Computed values

At the HSE06-D3(BJ) on r²SCAN+rVV10 geometries level, a 0°-aligned MoS2 bilayer undergoing interlayer slip from AbA-BcB to AbA-CaC stacking (stacking written from the bottom layer up, anion sites capitalized) (remark: not checked against measurements) shows a change in the electrostatic potential step (top vacuum minus bottom vacuum) of 99.4 mV and an out-of-plane 2D switchable polarisation (magnitude of ΔP_z/2) of 0.440 pC/m.

According to HSE, the B-C pair (B_Si–C_i) in c-Si (ground-state configuration in each charge state) has an E(0/−1) - E_VBM of 1.11 eV, a rate of change with pressure of E_T − E_V for the (0/-1) level of -11 meV/GPa and a pressure coefficient of E_C − ε(0/-1) of -6 meV/GPa.

According to r²SCAN+rVV10, tricarbonyl(trimethylenemethane)ruthenium adsorbed on a full inhibitor layer of 3-hexyne (bound by hexyne + H* → C6H11*; 3.0 per nm²), less one molecule per cell, on hydroxylated m-ZrO2(-111) with 4.5 bridging OH/nm² (1.33 nm² supercell) (remark: not checked against measurements; includes a rearrangement of the surface; the reference layer relaxed to a lower form) has a molecular adsorption energy (negative if bound) of -0.67 eV.

At the LAK on r²SCAN geometries level, an O atom (bonded to 1 In and 2 Ga; 3.67 Å from the defect) at an O vacancy (charge 0; the missing O was bonded to 1 In and 2 Ga; nearest metals Ga at 1.6 Å, In at 1.6 Å, Ga at 2.7 Å, Ga at 3.0 Å and In at 3.2 Å) in amorphous In-Ga oxide (In:Ga = 1:1) (remark: such values missed their lab check; a learned potential made the glass) shows a ¹⁷O quadrupolar coupling constant C_Q of 4.80 MHz.